- IrCo2Ni2Al5 (space group P4mm), (110) surface, 8.2 Å film: r2SCAN+rVV10 calculated electronic band gap 0.0 eV
- Sn2Pt2SSe7 (space group Cm), sheet, 1 layer: HSE03 calculated electronic band gap 1.5 eV
- ScHf₃C₂S₂ (space group P3m1), (112̄0) surface, 8.4 Å film: HSE06 calculated electronic band gap 0.0 eV
- BeZnS2 (space group Cm), (11-20) surface, 7.2 Å film: r2SCAN calculated electronic band gap 3.6 eV